Q: What does HSE06 ΔSCF on r2SCAN geometries give for low-density non-crystalline InGaZnO$_{4}$ (mass density 4.75 g/cm³) (defect-free) (remark: such values missed their lab check; a learned potential made the glass)?
A: The change in the mean binding-energy difference O 1s less Ga 2p (relative to crystalline β-Ga2O3, mean over 8 quenched samples) is -0.26 eV, the change in the mean binding-energy difference O 1s less Ga 2p (relative to crystalline β-Ga2O3, lowest of 8 quenched samples) is -0.35 eV, the change in the mean binding-energy difference O 1s less Ga 2p (relative to crystalline β-Ga2O3, highest of 8 quenched samples) is -0.14 eV, the 1σ scatter of the shift in mean BE(O 1s) − mean BE(Ga 2p) over 8 quenched structures is 0.07 eV, the change in the mean binding-energy difference O 1s less In 3d (relative to crystalline In2O3, mean over 8 quenched samples) is 0.07 eV and the change in the mean binding-energy difference O 1s less In 3d (relative to crystalline In2O3, lowest of 8 quenched samples) is 0.00 eV.